Simulation summary

Q: What does transition-state theory on HSE06-D3(BJ)//r2SCAN+rVV10 give for the etch step (*O)SiF3 + Cl2(g) → *OCl + SiClF3(g) (Cl2 breaking the last Si-O back bond; once the site has reacted with 2 HF) on amorphous SiO2 with 4.1 F per nm² (at a site where one Si atom starts bonded to F at 1.56, F at 1.57, F at 1.57, O at 1.60 Å, 1.45 nm² cell) (remark: r2SCAN+rVV10 missed its lab check on barriers; a lower path may exist; one patch of a glass that a learned potential made; one site of one small amorphous model; the surface is metastable, as it has a lower form)?
A: The log10 of the rate of crossing the barrier in s⁻¹ (from the gas at 1 Torr, per free site, 25 °C) is -51.0, the log10 of the rate of crossing the barrier in s⁻¹ (from the gas at 1 Torr, per free site, 250 °C) is -28.3, the log10 of the rate of crossing the barrier in s⁻¹ (from the gas at 1 Torr, per free site, 600 °C) is -16.2, the log10 of the rate constant of crossing the barrier in s⁻¹ (from the adsorbed state, 25 °C) is -44.5 and the log10 of the rate constant of crossing the barrier in s⁻¹ (from the adsorbed state, 250 °C) is -20.7.

Q: What does HISS give for a near-interface O vacancy in a-SiO<sub>2</sub>/β-Ga<sub>2</sub>O<sub>3</sub>(-201) (1.7 Å into the β-Ga2O3 from interface 2, at a site bonded to 3 Ga, Fermi level at the VBM of β-Ga2O3, against O2 molecules) (remark: one site in one model; not checked against measurements)?
A: The formation energy (charge 0) is 4.21 eV.

Q: What does rev-vdW-DF2 give for Ir(hfac)(CO)2 adsorbed on Ir(111) precovered with 5.6 NH per nm² (1.61 nm² cell, hfac: hexafluoroacetylacetonate) (remark: the layer rearranges into a lower form than its reference; the layer has a lower arrangement that the search missed; the search may have missed a lower arrangement of the layer)?
A: The shortest bond from adsorbate Ir to surface Ir is 2.63 Å, the shortest bond from adsorbate C to surface Ir is 1.95 Å, the longest Ir-C bond length within the adsorbate is 2.03 Å, the longest C-O bond length within the adsorbate is 1.27 Å, the longest Ir-O bond length within the adsorbate is 2.11 Å and the longest C-C bond length within the adsorbate is 1.54 Å.

Task: estimate the PBEsol on r2SCAN+rVV10 geometries result for (111)-oriented polar orthorhombic HfO<sub>2</sub> (space group Pca2_1) between short-circuited (0001)-oriented ruthenium electrodes (6 cation planes thick, hcp Ru strained to fit the film, abrupt single-domain model, polarization counted from cubic fluorite, with 1/2 N added for each outermost cation at its top interface) (remark: not checked against measurements; such voltages were far off in lab checks, mostly with the wrong sign).
Answer: built-in voltage (top electron barrier minus bottom, at zero displacement field) 0.23 V

Task: estimate the DD-PBE0 on HSE06 geometries result for a nitrogen monovacancy neighboring a scandium-for-aluminum substitution in wurtzite AlN in P6<sub>3</sub>mc (charge -2, spin 1/2, about C1 symmetry, nucleus: Al with 4 N at 1.85 to 1.90 Å, 5.28 Å from the atom with the most spin).
Answer: quadrupole coupling eQVzz/h of ²⁷Al -3.60 MHz and net spin on the atom (in its Voronoi cell) 0.009 electrons

Task: estimate the rev-vdW-DF2 result for the bond scission of adsorbed MoOF<sub>4</sub> that gives MoOF<sub>3</sub>* and F* on molybdenum (321) (remark: this method missed its lab check; it probably has a faster way to split; no saddle, as the path falls straight to the products; further bonds break past the saddle).
Answer: energy of the proposed path's top above the adsorbed reactant 0.02 eV and energy of the proposed path's top relative to the gas-phase reactant -4.39 eV

Task: estimate the r2SCAN on HSE06 geometries result for a phosphorus monovacancy neighboring a silicon-for-gallium substitution in zinc-blende GaP in F-43m (charge -1, spin 1/2, about C1 symmetry, nucleus: Si with 3 P at 2.32 to 2.36 Å, part of the defect, 3.49 Å from the atom with the most spin) (remark: a lower, rearranged state exists).
Answer: net spin on the atom (in its Voronoi cell) 0.051 electrons

Task: estimate the r2SCAN with a full core hole result for an O atom (neighbours Ga at 1.86 Å (which has 4 O), Ga at 2.02 Å (5 O), In at 2.24 Å (6 O), In at 2.37 Å (5 O); 3.37 Å from the defect) at an O vacancy (charge 0; the missing O was bonded to 2 Ga and 1 Zn; nearest metals Zn at 1.5 Å, Ga at 1.5 Å, Ga at 2.6 Å, In at 3.3 Å and In at 3.8 Å) in amorphous InGaZnO4 of low density (5.24 g/cm³) (remark: such values missed their lab check; a learned potential made the glass; includes a lasting rearrangement of the glass).
Answer: shift of the onset of the O K-edge absorption (relative to the same atom without the defect) -0.34 eV and shift of the centroid of the O K-edge absorption (relative to the same atom without the defect) 0.34 eV

Q: What does all-electron r2SCAN ΔSCF on r2SCAN+rVV10 geometries give for a Cl atom (bonded to 2 Al; one of 2 alike) of gaseous aluminium trichloride dimer (Al2Cl6) (isolated molecule) (remark: its lab check passed, but lacked some of these elements)?
A: The core-level Cl 2p3/2 binding-energy shift (relative to Cl bonded to H in gaseous HCl) is 0.17 eV.

Q: What does r2SCAN on r2SCAN+rVV10 geometries give for an F atom (bonded to Si of the surface; F-surface Si 1.62 Å) of reacted XeF2 (split into Xe (with no bond to the surface) and 2 × F (on Si)) on bare Si0.5Ge0.5(100), with buckled dimers (p(2×2)) (coverage 0.82 per nm²) (remark: one random arrangement of the alloy; other products may be lower)?
A: The Bader charge of F (ground state) is -0.86 e, the Bader charge of F (with the core hole, counting its charge) is -0.06 e and the adsorbate's gain of Bader electrons with the core hole (which overstates the charge transfer) is 0.17.

Q: What does r2SCAN+rVV10 give for (Sr, Si)-codoped GaN in the rocksalt structure (4.17% and 4.17% of cation sites, respectively) (cell and ions relaxed to zero stress, single Ga<sub>44</sub>Sr<sub>2</sub>Si<sub>2</sub>N<sub>48</sub> SQS cell)?
A: The effective coordination number of Ga is 5.7, the mean bond length of Ga is 2.105 Å, the effective coordination number of Si is 5.9, the mean bond length of Si is 1.957 Å, the effective coordination number of Sr is 6.0 and the mean bond length of Sr is 2.372 Å.

Q: What does HSE06 give for a beryllium-for-boron substitution in hexagonal BN (at the measured lattice, charge 0, spin 1/2, about C2v symmetry, nucleus: N with 2 B at 1.44 Å and 1 Be at 1.58 Å, with the most spin)?
A: The principal ¹⁴N hyperfine value (smallest in size) is -8.35 MHz, the principal ¹⁴N hyperfine value (middle in size) is -8.43 MHz, the principal ¹⁴N hyperfine value (largest in size) is 59.7 MHz and the core-polarization part of the isotropic ¹⁴N hyperfine coupling is -22.2 MHz.

Task: estimate the DD-PBE0 on HSE06 geometries result for a zinc-for-gallium substitution neighboring a silicon-for-gallium substitution in β-Ga<sub>2</sub>O<sub>3</sub> (charge +1, spin 1/2, on the Ga site with 4 O at a mean 1.84 Å and the Ga site with 4 O at a mean 1.84 Å, about C1 symmetry, nucleus: Zn with 4 O at 1.88 to 2.02 Å, part of the defect, 2.02 Å from the atom with the most spin) (remark: the isotropic part lacks core polarization).
Answer: isotropic ⁶⁷Zn hyperfine coupling a -11.9 MHz and axial ⁶⁷Zn hyperfine coupling b (A∥ = a + 2b) -1.10 MHz

Q: What does r2SCAN+rVV10 give for the band of the N-C stretch of CH3 bonded to N (mixed with the N-C stretch of CH2 bonded to N and Ru; one mode per cell) at the reacting site after the step NMe2* → MeN=CH2* + H* (earlier: NMe2 is adsorbed alone) on bare ruthenium (0001) substrate (slab model with a cell area of 1.0 nm²) (remark: not checked against measurements; the product may have lower forms)?
A: The infrared intensity (per cell, field normal to the surface) is 5.6 km/mol.

Q: What does r²SCAN give for Si<sub>3</sub>Ge (P-4m2) doped with arsenic to 3.8×10²⁰ cm⁻³ (1.04% of the silicon sites) (ordered alloy, periodic neutral dopants, site beside 2 Si and 2 Ge, undoped r2SCAN lattice, site symmetry mm2) (remark: not checked against measurements; another form is close in energy, and other methods may prefer it; rough, as the carriers share unlike valleys)?
A: The mean linear lattice strain if the cell were freed is 0.009 %, the lattice strain along c if the cell were freed is 0.083 %, the lattice strain perpendicular to c if the cell were freed is -0.029 %, the linear lattice strain per dopant density is 0.23 Å³ and the calculated change in the band gap from the dopants' lattice strain alone is -0.005 eV.

Task: estimate the r2SCAN+rVV10 result for an individual Ge atom on an uncovered GaN(10-10) substrate (remark: not checked against measurements; a lower site may have been missed; the adatom is metastable, as it's lower once it enters or rearranges the surface).
Answer: adsorption energy from the free atom (negative if bound) -3.034 eV